First-principles data

O vacancy with added H near the interface of SiO2 on the polar faces of GaN, 0.7 Å into the amorphous SiO2 from interface 1, the Ga face, (0001), of GaN against SiO2
functional: HSE06
remark: one site in one model; the passivant doesn't stay bonded at the defect; this method missed its lab check
(+3/+1) charge transition level above the VBM of GaN: 1.05 eV

nitrogen vacancy (V_N) in the vicinity of the Al₂O₃/GaN(0001) interface, 1.5 Å into the GaN from interface 1, the Ga face, (0001), of GaN against Al2O3, at a site bonded to 4 Ga
functional: r²SCAN
remark: one site in one model; one charge is only metastable; not converged with the cell's size; the same calculation in HSE06 missed its lab check
(-1/-2) charge transition level above the VBM of GaN: 3.42 eV
(-1/-3) charge transition level above the VBM of GaN: 3.46 eV
(-2/-3) charge transition level above the VBM of GaN: 3.51 eV

interstitial H near the interface of pseudomorphic Al0.25Ga0.75N on GaN(0001), 5.3 Å into the GaN from interface 1, the Ga face, (0001), of GaN against Al0.25Ga0.75N, bonded to 1 N at charge +1, bonded to 3 Ga at charge -1
functional: HSE06
remark: one site in one model; a metastable level; this method missed its lab check
(0/-1) charge transition level above the VBM of GaN: 2.02 eV
trap level (0/-1) below EC of GaN: 1.19 eV
(0/-1) charge transition level above the VBM of Al₀.₂₅Ga₀.₇₅N: 2.28 eV
trap level (0/-1) below EC of Al₀.₂₅Ga₀.₇₅N: 1.43 eV

N vacancy near the interface of Si₃N₄ deposited on the polar faces of GaN, 4.0 Å into the amorphous Si3N4 from interface 2, the N face, (000-1), of GaN against Si3N4, at a site bonded to 3 Si
functional: HISS
remark: one site in one model; not converged with the cell's size; the same calculation in HSE06 missed its lab check
(+3/+1) charge transition level above the VBM of GaN: 2.26 eV